Compound & Theory & d(C_ads–Ti_surf), shortest [Å] & Longest C-C bond length in the adsorbate [Å] \\
\hline
C$_6$H$_6$–TiSi$_2$(131) adsorption system (Strukturbericht C54 substrate, Si/Ti termination, Miller indices in the a < b < c setting) & rev-vdW-DF2 & 2.42 & 1.42 \\